compound  symmetry  system  method  remark  result
tetragonal BaTiO3  P4mm  K substitutional on Ti  DD-RSH-CAM  the perfect host is probably unstable at 0 K  minimum K–O interatomic distance in charge state +1 2.40 angstrom; K off-site displacement, q = +1 0.41 angstrom; minimum K–O interatomic distance in charge state -3 2.30 angstrom; K off-site displacement, q = -3 0.07 angstrom
C  Fd-3m  substitutional Li, charge 0, spin 3/2, about C3v symmetry, nucleus: C with 4 C at 1.53 to 1.55 Å, 5.3 Å from the atom with the most spin, mean of 3 alike  r2SCAN on HSE06 geometries  in a test radical the isotropic part was over 25% off the all-electron value  isotropic HFCC for ¹³C 9.16 MHz; anisotropic ¹³C HFC A_aniso (A∥ = A_iso + 2A_aniso) 1.72 MHz
bare MgO (100) substrate  -  surface Mg atom (bonded to 5 O; 2.2 Å below the adsorbate-free surface's top heavy atom) beside the adsorbed product of the step Si2Cl6 → SiCl3* + SiCl3* (SiCl3 = trichlorosilyl), coverage 0.71 per nm²  r2SCAN on r2SCAN+rVV10 geometries  the product may have lower forms  Mg Bader charge (ground state) 1.66 e; Bader charge of Mg with the core hole (hole charge included) 2.26 e
hexagonal La2O3  -  native O interstitial complexed with a Si substitutional on La, charge 0, spin 1/2, about C1 symmetry, nucleus: O with 1 Si at 1.66 Å and 3 La at 2.63 to 2.79 Å, 4.63 Å from the atom with the most spin  PBEsol on HSE06 geometries  this charge is never the stable one  isotropic part of the ¹⁷O hyperfine tensor -2.04 MHz; ¹⁷O anisotropic HFCC A_aniso (A∥ = A_iso + 2A_aniso) -4.32 MHz; nuclear quadrupole coupling constant of ¹⁷O -2.93 MHz; integrated spin magnetization in the atom's Voronoi volume 0.026 electrons
AlH3(N(CH3)3) adsorbed on Al-terminated Al3Ti(110) precovered with 17.9 Ti per nm²  -  1.4 nm² cell  optB88-vdW//rev-vdW-DF2  the same calculation in rev-vdW-DF2 missed its lab check on clean surfaces; the program warned about an electronic state; an adsorbed state may be short-lived; it may split as it lands  adsorption energy (negative values indicate binding) -4.17 eV; change in adsorption energy relative to the clean surface (positive = weaker binding) -2.79 eV
RuCp2 adsorbed on 4H-SiC(000-1), with one H on each top C atom  -  coverage 1.02 per nm², intact  r2SCAN+rVV10  -  surface deformation energy 0.00 eV; molecular deformation energy on adsorption 0.00 eV; adsorbate-surface interaction energy relative to the deformed fragments -0.46 eV; adsorption energy contribution from nonlocal vdW correlation -0.40 eV
β-phase Si3N4 (0001) surface with areal densities of 6.0 NH2/nm² and 6.0 NH/nm²  -  band of the bend of CH bonded to two C (the 6th highest in wavenumber of 9 such; one mode per cell) at the reacting site after the step N-H* + SiPh(OMe)3 → N-SiPh(OMe)2* + MeOH, 1.5 nm² cell  rev-vdW-DF2  not checked against measurements; the product may have lower forms  IR band intensity per simulation cell (electric field along the surface normal) 0.1 km/mol
amorphous In-Ga oxide (In:Ga = 1:5)  -  Ga atom (with a share of the trapped electrons; neighbours O at 1.89, 1.95 and 1.98 Å; nearest metal Ga at 2.59 Å; 1.41 Å from the defect) at an O vacancy (charge 0; the missing O was bonded to 3 Ga; nearest metals Ga at 1.4 Å, Ga at 1.6 Å, Ga at 2.8 Å, Ga at 3.2 Å and Ga at 3.4 Å)  r2SCAN  a learned potential made the glass  increase in s-electron count within the atomic sphere relative to the same atom without the defect 0.14
amorphous In-Ga-Zn-O (In:Ga:Zn = 2:1:1)  -  In atom (bonded to 5 O; to 6 O without the defect; 2.62 Å from the defect) at an O vacancy (charge 0; the missing O was bonded to 1 In and 2 Ga; nearest metals Ga at 1.1 Å, Ga at 1.7 Å, In at 2.6 Å, In at 3.0 Å and Zn at 3.3 Å)  HSE06 on r2SCAN geometries  such values missed their lab check, which had only other elements; a learned potential made the glass  nuclear quadrupole interaction constant C_Q(¹¹⁵In) -295 MHz
bare Mo(110)  -  C atom (bonded to 2 H and O, and to 2 Mo of the surface) of intact adsorbed HCHO, coverage 0.89 per nm²  r2SCAN ΔSCF on r2SCAN+rVV10 geometries  not checked against measurements  C 1s CLS (reference: C bonded to 2 H and O in HCHO gas, WF of the adsorbate-free surface added) -4.76 eV; initial-state part of the C 1s shift (relative to C bonded to 2 H and O in gaseous HCHO, after adding the adsorbate-free surface's work function) -0.13 eV; final-state (screening) part of the C 1s shift (relative to C bonded to 2 H and O in gaseous HCHO, after adding the adsorbate-free surface's work function) -4.63 eV
TiSi2  Fddd  suspended (111)-oriented film, 1.24 nm in thickness,, with a the shortest axis and c the longest, 20 atomic layers, both faces Si-terminated and cut 0.28 Å above the next Si layer, with 4.4 N atoms/nm² adsorbed in an ordered layer on the top face, 300 K, current along [1-10]  RPBE on rescaled r2SCAN geometries  not checked against measurements; for the clean film: partly reconstructed from the ideal cut  ballistic conductance normalised by that of the bare film for the same transport direction 0.844
amorphous Ga-Zn oxide (Ga:Zn = 5:1)  -  O atom (bonded to 3 Ga; 2.38 Å from the defect) at interstitial H (charge -1; as H on metal; nearest metals Ga at 1.6 Å, Ga at 1.6 Å, Ga at 2.9 Å, Ga at 3.0 Å and Ga at 3.3 Å)  r2SCAN  not checked against measurements; a learned potential made the glass; usually not the lowest form at this charge; without the cell's charged background, about 0.2 eV higher per unit of positive charge; with the core hole its sign may differ  initial-state O 1s core-level shift (CLS) from the mean O binding energy in the defect-free film 0.20 eV; initial-state O 1s core-level binding energy shift relative to the same atom in the defect-free structure -0.38 eV
fivefold site on the (100) surface of ScF3  -  reaction Sc(NMe2)2* + F* + HNMe2(g) → Sc(NMe2)3* + HF(g) at a top Sc atom (originally bonded to 5 F), 1.62 nm² cell  r2SCAN+rVV10  not checked against measurements; a state may be metastable; includes a rearrangement of the surface  ΔE of ligand uptake 1.61 eV
6-layer WS2 film with stacking AbA BcB CaC BcB CaC AbA, lettered from the bottom  -  sites lettered from the bottom, anions in capitals  r2SCAN+rVV10  not checked against measurements  valence band edge Ev at the zone centre relative to the vacuum above the top surface -5.381 eV; fraction of the VBM state localized on layer 1 from the bottom 2 %; fraction of the VBM state localized on layer 2 from the bottom 12 %; fraction of the VBM state localized on layer 3 from the bottom 27 %; fraction of the VBM state localized on layer 4 from the bottom 29 %; fraction of the VBM state localized on layer 5 from the bottom 24 %
one S atom on free-standing monolayer h-BN, four-atom hole around one B (that B and its three neighbours removed)  -  -  r2SCAN+rVV10  barely checked against measurements  E(host) + E(free atom) − E(host + atom) at the lowest-energy site 5.53 eV; deepest-site energy with respect to the adsorbed atom on the undefected layer -4.79 eV
TiO2 glass  -  reaction Ti-O + CH3OH → Ti-OCH3 + H-O of one molecule with one Ti-O bond, at one 1.97 Å bond picked as typical, with the attacked Ti bonded to 6 O, and the leaving O to 3 Ti at angles of 102° and 145° to the bond, at the transition state  r2SCAN+rVV10  a learned potential made the glass; other bonds change too; the attacked bond doesn't fully break  Bader effective charge of the Ti being attacked 2.28 e; QTAIM charge of the leaving O atom -1.22 e; atoms-in-molecules (AIM) net charge of the molecule's oxygen -1.22 e; partial charge (Bader) on the transferred H 0.65 e
the reaction HCl* → Cl* + H* on Al/Cu-terminated η2-CuAl(001) (axes b < c < a)  -  -  RPBE//rev-vdW-DF2  not checked against measurements  energy change of the surface reaction, each species adsorbed on its own -1.66 eV
C on Si's site near the interface of nitrided SiO2 on the polar faces of 4H-SiC  -  1.9 Å into the amorphous SiO2 from interface 2, the C face, (000-1), of 4H-SiC against nitrided SiO2, at a site bonded to 4 O  r2SCAN  one site in one model; one charge is only metastable; the same calculation in HSE06 missed its lab check  thermodynamic charge-state transition energy (+2/+1) measured from the valence band top of 4H-SiC -0.16 eV
substitutional N on the O site in amorphous Ga-Zn-O (Ga:Zn = 1:5)  -  at an O site originally bonded to Zn at 1.85 Å, Zn at 1.94 Å, Zn at 2.02 Å, Zn at 2.44 Å  HSE06 (relaxed in HSE06)  a learned potential made the glass; not checked against measurements, and a related check on crystals missed; one site in one model; includes a lasting rearrangement of the glass  defect correlation energy U_eff -0.23 eV
Si(100)-(2×1), with one H on each dimer atom  -  band of the O-C stretch of CH3 bonded to O (mixed with the symmetric Hf-O stretch of O bonded to C and Hf; the higher in wavenumber of 2 such; one mode per cell) at the reacting site after the step Si-H* + Hf(OMe)4 → Si-Hf(OMe)3* + MeOH, 1.2 nm² cell  rev-vdW-DF2  not checked against measurements; the product may have lower forms  IR band intensity per simulation cell (electric field along the surface normal) 95 km/mol
amorphous In-Ga-Zn-O (In:Ga:Zn = 3:1:2)  -  O atom (neighbours Ga at 1.93 Å (which has 4 O), Zn at 1.98 Å (4 O), In at 2.27 Å (5 O), In at 2.31 Å (6 O); 2.77 Å from the defect) at an O vacancy (charge +2; the missing O was bonded to 2 In, 1 Ga and 1 Zn; nearest metals In at 1.9 Å, Ga at 2.0 Å, In at 2.6 Å, In at 2.9 Å and Zn at 3.2 Å), 1 eV broadening, energy scale calibrated to ZnO's measured peak  LAK with a full core hole on r2SCAN geometries  such values missed their lab check; a learned potential made the glass; includes a lasting rearrangement of the glass  photon energy at which the O K-edge absorption cross section first reaches 0.25 Mb 532.03 eV; O K-edge XAS centroid (528–548 eV) 538.17 eV; photon energy of the 1st of 2 absorption maxima at the oxygen K edge 533.4 eV; hν at the 2nd of 2 O K-edge absorption maxima 534.9 eV
alpha-Al2O3  -  Pt interstitial defect, net spin 0 μB at charge 0 and 1 μB at charge -1, in a metastable form at charge 0  HSE06  one charge is never the lowest (negative U); one vibration describes it poorly; from an extrapolated curve; such values missed their lab check  Huang–Rhys S of the final charge state -1 after a vertical transition at the geometry of charge state 0 79
an In dangling bond (backed by two P and one O) near the interface of Al2O3 on In-terminated InP(001)  -  0.4 Å into the InP from interface 2, the lower cation-terminated (001) face of InP against Al2O3, total charge 0, reaction: In• + NH3 → In-NH2 + H  RPBE + transition-state theory with a kT/h prefactor  one path at one site in one model; the released atom ends up bonded, not free; not checked against measurements  log10 of the reverse-reaction rate per second with zero-point vibrational energy correction, 125 °C 4.1; log10 of the reverse-reaction rate per second with zero-point vibrational energy correction, 400 °C 7.9
Y,Ce-codoped t-HfO2 (P42/nmc) with 6.25% Y and 3.12% Ce on the cation sublattice and 1.56% of O sites vacant for charge compensation  -  stress-free, one quasi-random Hf29Y2CeO63 cell  r2SCAN  the same calculation in r2SCAN+rVV10 missed its lab check; the tetragonal cell is distorted, and is tetragonal only on average; linear only in small fields  mean strain-clamped static permittivity, electronic plus ionic 33.4; minimum principal value of the static relative permittivity tensor at fixed strain 20.4; intermediate principal value of the clamped static dielectric tensor 37.5; largest principal static εr at constant strain 42.2
wz-ZnS with a cation-site Ca concentration of 4.17%  -  stress-free, one quasi-random Zn46Ca2S48 cell  LDA  not checked against measurements  basal-plane static dielectric constant at fixed strain 8.52; c-axis static dielectric constant, strain-clamped 9.08; ε∞,⊥ 6.02; ε∞ (E ∥ c) 6.14
monolayer SnSSe on monolayer ZrSe2, Se-Sn-S from the bottom, in AbC AbC stacking  -  sites lettered from the bottom, anions in capitals, strained to a common lattice  HSE06-D3(BJ) on r2SCAN+rVV10 geometries  not checked against measurements  potential step (top vacuum minus bottom vacuum) -310.8 mV
cyclic adsorbate cyclo[C(CH2CH)CHCHCHCH] on an Ir(100) slab  -  -  rev-vdW-DF2  -  shortest C-Ir distance (adsorbate C, surface Ir) 2.09 angstrom; longest carbon-carbon bond length in the adsorbate 1.52 angstrom
amorphous In-Ga-Zn oxide (In:Ga:Zn = 1:1:2)  -  O atom (bonded to 1 Ga and 2 Zn; 2.39 Å from the defect) at an O vacancy with one H 3.7 Å away (charge -1; as H on metal; the missing O was bonded to 2 Ga and 1 Zn; the metals nearest to the vacant site are Zn at 1.4 Å, In at 1.9 Å, Zn at 2.3 Å, Ga at 3.0 Å and Zn at 3.3 Å)  r2SCAN  such values missed their lab check; a learned potential made the glass; metals trap two of the electrons, and in HSE06 such forms are almost never as stable as charge +1  nuclear quadrupole coupling constant C_Q of ¹⁷O -3.72 MHz; quadrupolar asymmetry 0.86
bare Au(111)  -  ordered monolayer of the carboxylic acid C7HF5O2 (R-COOH → RCOO* + ½ H2, R = pentafluorophenyl)  optB88-vdW on rev-vdW-DF2 geometries  this kind of calculation missed its lab check; without the herringbone reconstruction  most stable coverage by energy per molecule (among 2.75, 3.43 and 3.92) 3.92 molecules/nm²
V2AlC  P6_3/mmc  V_Al–Cl complex  PBEsol on rescaled r2SCAN geometries  not checked against measurements  log₁₀(N_vac/N_host) for a trapped Cl fraction of 0.5 at T = 100 °C -54.7; log₁₀(N_vac/N_host) for a trapped Cl fraction of 0.5 at T = 400 °C -30.8; log₁₀(N_vac/N_host) for a trapped Cl fraction of 0.5 at T = 800 °C -19.7
amorphous In-Zn oxide (In:Zn = 5:1)  -  In atom (neighbours O at 2.07, 2.14, 2.16 and 2.33 Å; H at 1.81 Å; nearest metal Zn at 3.30 Å; 1.81 Å from the defect) at an O vacancy holding two H (charge +2; as one H on metal and a hydroxyl; the missing O was bonded to 3 In; nearest metals In at 1.9 Å, In at 2.2 Å, In at 2.7 Å, In at 3.1 Å and In at 3.3 Å)  HSE06 ΔSCF on r2SCAN geometries  not checked against measurements; a learned potential made the glass; without the cell's charged background, about 0.2 eV higher per unit of positive charge  indium 3d core-level binding energy minus its mean value in the film without defects 0.64 eV
the reaction RuO4* → RuO3* + O* on Ru/Si-terminated CsCl-type RuSi(110) precovered with 4.1 I per nm²  -  0.97 nm² cell  harmonic transition-state theory on r2SCAN+rVV10//rev-vdW-DF2  the same calculation in rev-vdW-DF2 missed its lab check on clean surfaces' barriers; the surface itself rearranges; the layer rearranges into a higher form than its reference, and a lower one may exist; an earlier saddle may be higher; may be too fast, as any rise to the separated fragments isn't counted  log10 of the rate constant of the forward reaction in s⁻¹ at 200 °C 10.1; log10 of the rate constant of the forward reaction in s⁻¹ at 300 °C 10.6; log10 of the rate constant of the forward reaction in s⁻¹ at 400 °C 10.9; log10 of the reactive sticking probability at 300 °C, assuming no blocking by the layer 0.0